First-principles data

At the r2SCAN level, Ba2 Ge1 In3 [Cm, No. 8] shows a mean Bader basin volume (Ba) of 30.0 Å³, a mean Bader basin volume (In) of 32.2 Å³ and a mean Bader basin volume (Ge) of 33.7 Å³.
At the r2SCAN+rVV10 level, Ba2 Bi4 In1 [I4/mmm, No. 139] shows a mean Bader basin volume (Ba) of 28.8 Å³, a mean Bader basin volume (In) of 29.3 Å³ and a mean Bader basin volume (Bi) of 41.9 Å³.
According to r2SCAN, Al6 Y1 Zr2 [P6/mmm, No. 191] has a mean Bader basin volume (Y) of 15.8 Å³, a mean Bader basin volume (Zr) of 16.9 Å³ and a mean Bader basin volume (Al) of 20.0 Å³.
At the r2SCAN level, CrB-type yttrium monosilicide shows a mean Bader basin volume (Y) of 16.8 Å³ and a mean Bader basin volume (Si) of 26.7 Å³.
According to r2SCAN, Ac2OsO6 [P21/c] has a mean Bader basin volume (Ac) of 21.6 Å³, a mean Bader basin volume (Os) of 9.9 Å³ and a mean Bader basin volume (O) of 15.0 Å³.
At the r2SCAN level, Sr3Cu4Si2 [C2/m] shows a mean Bader basin volume (Sr) of 20.4 Å³, a mean Bader basin volume (Cu) of 19.3 Å³ and a mean Bader basin volume (Si) of 25.8 Å³.
At the r2SCAN level, Ag1 In2 Ti1 [P4/mmm, No. 123] shows a mean Bader basin volume (Ti) of 13.0 Å³, a mean Bader basin volume (Ag) of 20.9 Å³ and a mean Bader basin volume (In) of 22.0 Å³.
According to r2SCAN+rVV10, Sr2I3Cl [C2/m] has a mean Bader basin volume (Sr) of 20.1 Å³, a mean Bader basin volume (I) of 53.5 Å³ and a mean Bader basin volume (Cl) of 33.2 Å³.
At the r2SCAN level, TiIrO4 [Cmmm] shows a mean Bader basin volume (Ti) of 7.1 Å³, a mean Bader basin volume (Ir) of 11.9 Å³ and a mean Bader basin volume (O) of 11.2 Å³.
At the r2SCAN level, Ge1 Ni2 Te1 [Pmmn, No. 59] shows a mean Bader basin volume (Ni) of 12.2 Å³, a mean Bader basin volume (Ge) of 16.3 Å³ and a mean Bader basin volume (Te) of 22.9 Å³.
According to r2SCAN, B1 Mo1 Ru1 [Pnma, No. 62] has a mean Bader basin volume (Mo) of 12.7 Å³, a mean Bader basin volume (Ru) of 14.3 Å³ and a mean Bader basin volume (B) of 8.0 Å³.
At the r2SCAN level, Ba2UO2(PO4)2 [C2/m] shows a mean Bader basin volume (Ba) of 24.9 Å³, a mean Bader basin volume (U) of 14.9 Å³, a mean Bader basin volume (P) of 2.9 Å³ and a mean Bader basin volume (O) of 16.4 Å³.
At the r2SCAN+U+rVV10 level, In2CrSnBr6 [P-1] shows a mean Bader basin volume (In) of 30.7 Å³, a mean Bader basin volume (Cr) of 14.0 Å³, a mean Bader basin volume (Sn) of 25.2 Å³ and a mean Bader basin volume (Br) of 35.3 Å³.
According to r2SCAN+rVV10, Br6 Cu2 K2 Pb1 [C2/m, No. 12] has a mean Bader basin volume (K) of 23.9 Å³, a mean Bader basin volume (Pb) of 25.5 Å³, a mean Bader basin volume (Cu) of 16.2 Å³ and a mean Bader basin volume (Br) of 40.3 Å³.
At the r2SCAN level, Cs2 Ge3 O9 Sn1 [P63/m, No. 176] shows a mean Bader basin volume (Cs) of 33.2 Å³, a mean Bader basin volume (Sn) of 9.7 Å³, a mean Bader basin volume (Ge) of 8.0 Å³ and a mean Bader basin volume (O) of 16.0 Å³.
According to r2SCAN, Gd1 K3 O7 Si2 [P63/mcm, No. 193] has a mean Bader basin volume (K) of 19.8 Å³, a mean Bader basin volume (Gd) of 14.8 Å³, a mean Bader basin volume (Si) of 2.8 Å³ and a mean Bader basin volume (O) of 17.4 Å³.
According to r2SCAN, Ca1 O6 Os1 Ra1 [P312, No. 149] has a mean Bader basin volume (Ra) of 30.8 Å³, a mean Bader basin volume (Ca) of 11.9 Å³, a mean Bader basin volume (Os) of 8.9 Å³ and a mean Bader basin volume (O) of 16.8 Å³.
At the r2SCAN level, Au1 Ga2 Li3 [I41/amd, No. 141] shows a mean Bader basin volume (Li) of 3.5 Å³, a mean Bader basin volume (Au) of 31.7 Å³ and a mean Bader basin volume (Ga) of 22.9 Å³.
At the r2SCAN level, Ba1 In3 Ru1 [Pm-3m, No. 221] shows a mean Bader basin volume (Ba) of 30.1 Å³, a mean Bader basin volume (Ru) of 23.1 Å³ and a mean Bader basin volume (In) of 28.7 Å³.
At the r2SCAN+rVV10 level, At3 Cd3 P1 [Pm, No. 6] shows a mean Bader basin volume (Cd) of 24.3 Å³, a mean Bader basin volume (P) of 30.5 Å³ and a mean Bader basin volume (At) of 51.7 Å³.
According to r2SCAN, As3 Cr3 K2 [Amm2, No. 38] has a mean Bader basin volume (K) of 23.5 Å³, a mean Bader basin volume (Cr) of 12.7 Å³ and a mean Bader basin volume (As) of 35.5 Å³.
According to r2SCAN, Hf2 N1 Pt1 Ti1 [P4/mmm, No. 123] has a mean Bader basin volume (Hf) of 13.2 Å³, a mean Bader basin volume (Ti) of 10.4 Å³, a mean Bader basin volume (Pt) of 29.9 Å³ and a mean Bader basin volume (N) of 11.1 Å³.
At the r2SCAN level, NbO-type tungsten mononitride shows a mean Bader basin volume (W) of 12.3 Å³ and a mean Bader basin volume (N) of 10.7 Å³.
At the r2SCAN level, Au4 Sc1 Zn6 [P-6m2, No. 187] shows a mean Bader basin volume (Sc) of 12.6 Å³, a mean Bader basin volume (Au) of 23.8 Å³ and a mean Bader basin volume (Zn) of 13.5 Å³.